Task: estimate the DD-PBE0 on HSE06 geometries result for interstitial Cu in alpha-Al2O3 [R-3c] (charge +3, spin 1, about S6 symmetry, nucleus: Al with 6 O at 1.80 to 1.98 Å, 2.28 Å from the atom with the most spin, mean of 2 alike) (remark: the isotropic part lacks core polarization).
Answer: ²⁷Al isotropic hyperfine coupling constant -6.21 MHz and axial hyperfine coupling constant b of ²⁷Al with A∥ = a + 2b 0.63 MHz

Task: estimate the r2SCAN on HSE06 geometries result for the H interstitial (Hᵢ) in wurtzite aluminum nitride [P6₃mc, #186] (charge 0, spin 1/2, about C3v symmetry, nucleus: Al with 4 N at 1.89 to 1.92 Å and 1 H at 1.97 Å, 1.97 Å from the atom with the most spin, mean of 3 alike) (remark: this charge is never the stable one; the isotropic part lacks core polarization).
Answer: ²⁷Al isotropic hyperfine coupling constant -10.2 MHz and axial hyperfine coupling constant b of ²⁷Al with A∥ = a + 2b 1.18 MHz